Calculated properties

Calculations on tetragonal Y₂PS (I4₁/amd, tetragonal) (ISPIN = 1) with r²SCAN+rVV10 yield a density of 4.58 g/cm³, a cohesive energy of 6.00 eV/atom and a states at Fermi level of 0.288 per eV per atom.
Calculations on tetragonal Hg₂CdZnS₄ (I4̄2m, tetragonal) with HSE yield a volume of 24.2 Å³/atom.
Calculations on the (001) face of tetragonal KPdSn₃ (I4mm, tetragonal) with RPBE (remark: on the Pd side of (001), C next to Pd, O to Pd and Sn) yield a barrier to splitting gaseous CO2 in RPBE of 2.106 eV, an energy of CO2's fragments side by side in RPBE of 1.33 eV and a transition-state energy for splitting CO2 in RPBE of 2.11 eV.
Calculations on monoclinic SbO(PO₄) (C2/c, monoclinic) with r²SCAN yield a formation energy of -1.94 eV/atom.
Calculations on tetragonal Y₅AuTe₄ (I4/m, tetragonal) with r²SCAN+rVV10 yield a density of 6.70 g/cm³, an energy above competing phases of 21 meV/atom, a cohesive energy of 5.01 eV/atom and a states at Fermi level of 0.28 per eV per atom.
Calculations on cubic InGa₇Sb₈ (F4̄3m, cubic) with r²SCAN+rVV10 yield a formation energy of -0.20 eV/atom.
With r²SCAN, we obtain for the (001) face of monoclinic Zr₈O₃N₂ (C2/m, monoclinic) a surface energy of 1.78 J/m2.
Calculations on the (210) face of cubic V₆GeSi (Pm3̄, cubic) with r²SCAN yield a work function of 4.23 eV.
Calculations on CaGaN (P4/nmm) with GGA-PBEsol yield a magnetic moment of 0.00 μB/atom.
Calculations on hexagonal BaZnSiO₄ (barium zinc orthosilicate) (P6₃, hexagonal) with DD-RSH-CAM with spin-orbit coupling yield a computed excess of the least direct gap over the band gap by DD-RSH-CAM of 0.04 eV.
With r²SCAN, we obtain for orthorhombic Li₂SiO₃ (lithium metasilicate) (Cmc2₁, orthorhombic) a depth of the self-trapped hole's level of 2.44 eV, a hole self-trapping energy of 0.85 eV and a depth of the level of a hole self-trapped on O of 2.44 eV.
With r²SCAN, we obtain for the (011) face of monoclinic strontium metaniobate a surface energy of 0.97 J/m2.
With r²SCAN, we obtain for CuHf23N12 (Pmm2) a density of 13.12 g/cm³, an energy above competing phases of 120 meV/atom, a cohesive energy of 7.02 eV/atom and a states at Fermi level of 0.38 per eV per atom.
Calculations on the (011) face of orthorhombic VSCl (Pmmn, orthorhombic) with r²SCAN+rVV10 yield a surface energy of 0.25 J/m2.
Calculations on tetragonal Y₄Al₂O (I4/mmm, tetragonal) with r²SCAN yield a density of 4.19 g/cm³, an energy above competing phases of 81 meV/atom, a cohesive energy of 4.91 eV/atom and a states at Fermi level of 0.33 per eV per atom.
Calculations on the (130) face of orthorhombic ScAuAl₂ (Cmcm, orthorhombic) with r²SCAN+rVV10 yield a surface energy of 1.60 J/m2.
With r²SCAN+rVV10, we obtain for monoclinic MnOCl (manganese(III) oxychloride) (P2₁/m, monoclinic) a volume of 16.4 Å³/atom.
With r²SCAN, we obtain for La8MgHf15Ir16 (P-4m2) a bulk modulus of 133 GPa.
Calculations on orthorhombic Zr₄SiN₂ (Cmcm, orthorhombic) with r²SCAN yield a bulk modulus of 185 GPa.
With r²SCAN+U, we obtain for tetragonal K₂MgNiF₆ (P4/mmm, tetragonal) a density of 3.57 g/cm³ and an energy above competing phases of 1 meV/atom.
With r²SCAN, we obtain for hexagonal LiAuAl (P6̄m2, hexagonal) a magnetic moment of 0.00 μB/atom.
Calculations on monoclinic Au₃In₂₀VSe₃₂ (Cm, monoclinic) with r²SCAN+rVV10 yield a shear modulus of 12 GPa and a Young's modulus of 31 GPa.
With RPBE, we obtain for the (0001) surface of AlB2-type MnB2 (P6/mmm) (slab: large) an adsorption energy of H by RPBE of -0.52 eV, an adsorption energy of N by RPBE of -0.14 eV and an adsorption energy of H less that of N by RPBE of -0.377 eV.
Calculations on orthorhombic Hf₂₄GaGe₁₅ (Imm2, orthorhombic) with r²SCAN yield a shear modulus of 91 GPa and a Young's modulus of 225 GPa.